PET-OMAD-S (machine-learned potential) gives Fe2P-type Pt2Ge (P-62m) (+1.5% axial strain in the [1-100] direction) a cell volume per atom of 15.2 Å³ per atom.